Calculated properties

r2SCAN+rVV10//rev-vdW-DF2 gives the reaction MoO2(acac)2* → MoO(acac)2* + O* on Mo(110) precovered with 9.1 H per nm² (1.75 nm² cell, acac: acetylacetonate) (remark: the same calculation in rev-vdW-DF2 missed its lab check on clean surfaces' barriers; the barrier may be too high, as the path starts above the reactants' lowest state; only an estimate, as no saddle converged) an activation barrier from the adsorbed reactant of 0.70 eV and an energy of the transition state relative to the gas-phase reactant of -5.55 eV.
optB88-vdW//rev-vdW-DF2 gives the reaction Ru(tmm)(CO)* → Ru(tmm)* + CO* on Ru(0001) (tmm: trimethylenemethane) (remark: the same calculation in rev-vdW-DF2 missed its lab check) an activation barrier from the adsorbed reactant of 0.40 eV.
optB88-vdW//rev-vdW-DF2 gives the H-transfer step from adsorbed CH3CHCHCH2 to the Rh(211) surface, CH3CHCHCH2* → CH2CHCHCH2* + H* (remark: the same calculation in rev-vdW-DF2 missed its lab check) an activation barrier from the adsorbed reactant of 0.32 eV.
rev-vdW-DF2 predicts that the reaction COH* → OH* + C* on Al/Ni-terminated NiAl(110) (remark: this method missed its lab check) has an activation barrier from the adsorbed reactant of 0.32 eV.
rev-vdW-DF2 gives the H-transfer step from adsorbed C2H5 to the Pt(111) surface, C2H5* → CH3CH* + H* (remark: this method missed its lab check) an activation barrier from the adsorbed reactant of 0.71 eV.
optB88-vdW//rev-vdW-DF2 gives the reaction Al(N(CH3)2)(CH3)* → Al(N(CH3)2)* + CH3* on Al/Sc-terminated Al3Sc(111) (remark: the same calculation in rev-vdW-DF2 missed its lab check) an activation barrier from the adsorbed reactant of 1.37 eV.
r2SCAN+rVV10//rev-vdW-DF2 gives the surface reaction AlFI* → AlF* + I* on the Al-terminated γ-TiAl(110) surface (remark: the same calculation in rev-vdW-DF2 missed its lab check; the slab's lower magnetic state isn't used) an activation barrier from the adsorbed reactant of 0.33 eV.
r2SCAN+rVV10//rev-vdW-DF2 predicts that the H-transfer step from adsorbed CH3N(CH2)NH2 to the Ir(111) surface, CH3N(CH2)NH2* → CH2N(CH2)NH2* + H* (remark: the same calculation in rev-vdW-DF2 missed its lab check) has an activation barrier from the adsorbed reactant of 0.74 eV.
rev-vdW-DF2 predicts that the reaction Ti(NH3)F2* → Ti(NH2)(HF)F* on N/Ti-terminated TiN(100) (remark: this method missed its lab check; probably too high; only an estimate, as no saddle converged) has an activation barrier from the adsorbed reactant of 2.19 eV.
RPBE//rev-vdW-DF2 predicts that the formation of SiOC(CH3)(CHC(CH3)(O))* and H* from SiHOC(CH3)(CHC(CH3)(O))* on the PtSi(011) surface terminated by Si atoms (axes chosen so that b < a < c) has an activation barrier from the adsorbed reactant of 0.52 eV.
r2SCAN+rVV10//rev-vdW-DF2 predicts that the surface reaction CHC(C)O_ads → CCO_ads + CH_ads over Cu(111) (remark: the same calculation in rev-vdW-DF2 missed its lab check; a lower path, on which other bonds change too, may exist) has an activation barrier from the adsorbed reactant of 0.66 eV.
rev-vdW-DF2 gives the reaction SiF3CH3* → CH3* + SiF3* on Si-terminated MnP-type RhSi(011) (axes b < a < c) (remark: this method missed its lab check) an activation barrier from the adsorbed reactant of 1.55 eV and an energy of the transition state relative to the gas-phase reactant of 1.23 eV.
optB88-vdW//rev-vdW-DF2 predicts that the reaction Ti(CH3NCH2)(N(CH3)2)2(Cp)* → Ti(N(CH3)2)2(Cp)* + CH3NCH2* on Si-terminated C49-TiSi2(021) (axes a < c < b) (remark: the same calculation in rev-vdW-DF2 missed its lab check) has an activation barrier from the adsorbed reactant of 1.02 eV.
RPBE//rev-vdW-DF2 gives the dissociation of Si3H8* into SiH3SiH2* and SiH3* on the Ni/Si-terminated NiSi(111) surface precovered with 2.6 Si atoms per nm² (1.16 nm² surface supercell) (remark: DFT didn't follow the whole path; the reactant is unbound in this method, so this means little) an activation barrier from the adsorbed reactant of 1.07 eV.
RPBE//rev-vdW-DF2 predicts that the reaction Cu(acac)2* → Cu(CH3C(O)CHC(CH2)O)(acac)* + H* on Al-terminated θ-CuAl2(001) precovered with 2.7 C2H5 per nm² (1.83 nm² cell, acac: acetylacetonate) (remark: the surface itself rearranges; a bond is so stretched that an adsorbate may be little more than its pieces; it may split as it lands) has an activation barrier from the adsorbed reactant of 0.75 eV.
r2SCAN+rVV10//rev-vdW-DF2 gives the reaction CoH* → Co* + H* on Al/Co-terminated CoAl(110) (remark: the same calculation in rev-vdW-DF2 missed its lab check; the energy of spin polarization is rev-vdW-DF2's; the slab's lower magnetic state isn't used) an activation barrier from the adsorbed reactant of 0.04 eV.